Q: What does HSE06 at r2SCAN's lattice give for a defect pair of C on the Si site and a Si-site vacancy (C_Si–V_Si) in 4H-silicon carbide (4H polytype, charge state -2, point group Cs) (remark: the ground state's spin is unsure; further local modes may be missing)?
A: The length of the defect's shortest C-C bond is 1.571 Å.